1. As vacancy near the interface of Al0.25Ga0.75As strained in-plane to the GaAs(001) lattice, 2.1 Å into the Al0.25Ga0.75As from interface 1, at a site bonded to 1 Al + 3 Ga: DFT (r2SCAN) (remark: one site in one model; shallow levels aren't counted) stable charge with the Fermi level at the VBM of GaAs 1 e, stable charge with the Fermi level at the CBM of GaAs -3 e
2. As vacancy near the interface of In0.5Ga0.5P strained in-plane to the GaAs(001) lattice, 7.7 Å into the GaAs from interface 1, at a site bonded to 4 Ga: hybrid DFT (HSE06) (remark: one site in one model; shallow levels aren't counted; the defect moves or rebonds away from this site) stable charge with the Fermi level at the VBM of GaAs 1 e, stable charge with the Fermi level at the CBM of GaAs -3 e
3. Ga dangling bond (backed by two As and one O) with Si in place of the Ga near the interface of Al2O3 on Ga-terminated GaAs(001), 0.7 Å into the GaAs from interface 1, the upper cation-terminated (001) face of GaAs against Al2O3: TASK (remark: one site in one model; shallow levels aren't counted; the defect moves or rebonds away from this site) stable charge with the Fermi level at the VBM of GaAs 2 e, stable charge with the Fermi level at the CBM of GaAs 0.00 e